Calculations on lanthanum iridium oxide (La2IrO5) (I4/m) with PBEsol yield a density of states within about 0.4 eV of the Fermi level of 0.576 states/eV per atom. Calculations on TaRh (Pmma) with HSEsol yield a density of states within about 0.4 eV of the Fermi level of 0.629 states/eV per atom. Calculations on the Ag-In-Sn compound Ag2InSn (P21/m) with LDA yield a density of states within about 0.4 eV of the Fermi level of 0.344 states/eV per atom. Calculations on palladium platinum germanide (Pd6PtGe4) (P3m1) with PBEsol yield a density of states within about 0.4 eV of the Fermi level of 0.348 states/eV per atom.